Simulation summary

Task: estimate the DFT (PBEsol) result for monoclinic Sc₃Ta₂NbC₆ in C2/m, monoclinic.
Answer: lowest optical phonon at the zone centre (negative if imaginary) 148.4 cm⁻¹

Task: estimate the PET-OMat-S (machine-learned potential) result for Sc4AgCu in P4/mmm.
Answer: lowest optical phonon at the zone centre (negative if imaginary) 76.40 cm⁻¹

Task: estimate the PET-OMat-S (machine-learned potential) result for rhombohedral ordered In₀.₆Ga₀.₄As₀.₈Sb₀.₂ in R3m, rhombohedral.
Answer: lowest optical phonon at the zone centre (negative if imaginary) 20.48 cm⁻¹

Task: estimate the DFT (PBEsol) result for trigonal CoPdNi₄ in P3m1, trigonal.
Answer: lowest optical phonon at the zone centre (negative if imaginary) 67.47 cm⁻¹

Q: What does DFT (PBEsol) give for trigonal ScHf₃C₂S₂ in P3m1, trigonal?
A: The lowest optical phonon at the zone centre (negative if imaginary) is 81.00 cm⁻¹.

Task: estimate the DFT (PBEsol) result for tetragonal PdPtGe in P4/nmm, tetragonal.
Answer: lowest optical phonon at the zone centre (negative if imaginary) 60.23 cm⁻¹

Q: What does DFT (PBEsol) give for orthorhombic Pb₂CdSSe₂ in Imm2, orthorhombic?
A: The lowest optical phonon at the zone centre (negative if imaginary) is 13.01 cm⁻¹.

Q: What does PET-MAD-S 1.6 (machine-learned potential) give for Sc2InN in P63/mmc?
A: The lowest optical phonon at the zone centre (negative if imaginary) is 63.94 cm⁻¹.